When one Br atom on free-standing monolayer h-BN with a divacancy is calculated with HSE06-D3(BJ) on r2SCAN+rVV10 geometries (remark: r2SCAN+rVV10 missed the one such barrier measured; bonds of the sheet break open; only between two bound sites, not for getting free; leaving the opening costs more; partly strain, at r2SCAN+rVV10's lattice constant), the energy barrier for passing through the sheet from the landing site is 0.77 eV.
We ran RPBE ΔSCF on r2SCAN+rVV10 geometries on a C atom (bonded to H, 2 C and Ru; one of 5 alike) of intact adsorbed (benzene)(1,3-cyclohexadiene)ruthenium on bare Ru(0001) (coverage 0.99 per nm²) (remark: its lab check passed, but had no case like this; partly dissociated, with a bond stretched by over 18%; at best metastable, as a reacted form is lower) and found that its C 1s core-level binding energy (CLBE, Fermi-level reference, aligned to one measured peak) is 284.16 eV.
When the gas-phase reaction SiH4 + H2S → SiH3(SH) + H2 is calculated with transition-state theory on PBE0-D3(BJ) (remark: not checked against measurements; the barrier from the reactants' complex may be much higher), the decadic logarithm of the rate per molecule (s⁻¹) at T = 200 °C with 100 Pa of the co-reactant is -16.1, the decadic logarithm of the rate per molecule (s⁻¹) at T = 300 °C with 100 Pa of the co-reactant is -12.5 and the decadic logarithm of the rate per molecule (s⁻¹) at T = 400 °C with 100 Pa of the co-reactant is -10.0.
When an O atom (neighbours Ga at 1.82 Å (which has 4 O), In at 2.08 Å (5 O), In at 2.13 Å (5 O); 2.39 Å from the defect) at an O vacancy (charge +2; the missing O was bonded to 4 In; nearest metals In at 2.4 Å, In at 2.5 Å, In at 2.6 Å, In at 3.1 Å and In at 3.2 Å) in non-crystalline In-Ga oxide of metal composition In:Ga = 3:1 (1 eV broadening applied, energy calibrant: measured ZnO peak) is calculated with r2SCAN with a full core hole (remark: not checked against measurements; a learned potential made the glass; includes a lasting rearrangement of the glass), the O K-edge XAS peak cross-section (1st of 3 peaks) is 1.05 Mb, the σ_abs at O K-edge peak 2 of 3 is 0.59 Mb and the photoabsorption cross-section σ at the 3rd of 3 O K-edge peaks is 0.54 Mb.
We ran DFT-HSE06 on the As-As pair (As(Si)–As(Si)) in c-Si (lowest-energy configuration for each charge state) (remark: the pair may not be bound) and found that its relaxation volume for q = +1, EF at the VBM is 6.2 Å3, its relaxation volume in charge state +1 with the Fermi level at the conduction band minimum is 3.4 Å3, its biaxial strain coefficient of the formation energy ((001) plane, tensile strain positive) in charge state +1, Fermi energy at the valence-band maximum is -48 meV/%, its dE_f/dε for uniaxial stress ∥ [110] (ε > 0 in tension, q = +1, EF = E_VBM, min. over orientations) is -54 meV/% and its maximum strain derivative of the defect formation energy over orientations, uniaxial tension along [110], charge state +1, Fermi level at the VBM is 9 meV/%.
When HfI₄ adsorbed on the W(110)(2×1)-O surface with O in threefold hollows at 1/2 ML (molecular adsorption, coverage 0.88 nm⁻²) is calculated with r2SCAN+rVV10, the slab deformation energy is 0.96 eV, the molecular deformation energy on adsorption is 2.38 eV, the interaction energy between the distorted adsorbate and distorted surface is -6.78 eV, the nonlocal vdW term of the adsorption energy is -1.17 eV, the adsorption-induced change in zero-point energy is 0.02 eV and the maximum harmonic frequency of the adsorbate is 196 1/cm.
When substitutional As on the Ga site in wurtzite GaN (N↑ − N↓ equivalent to 1 μB at q = +1 and 0 μB at q = 0) is calculated with DD-r2SCAN (remark: one charge is never the lowest (negative U); such barriers missed their lab check, and real ones can be far lower), the classical activation energy for electron capture at charge +1, from the CC diagram is 0.00 eV, the Marcus barrier for electron capture in charge state +1 is 0.01 eV and the nonradiative hole capture barrier in the Marcus approximation, charge state 0 before capture is 0.47 eV.
We ran DFT-HSE06 on substitutional Hg on the Zr site in m-O₂Zr (N↑ − N↓ equivalent to 1 μB at q = -1 and 0 μB at q = -2) (remark: one charge is never the lowest (negative U); such barriers missed their lab check, and real ones can be far lower) and found that its classical activation energy for electron capture at charge -1, from the CC diagram is 2.11 eV.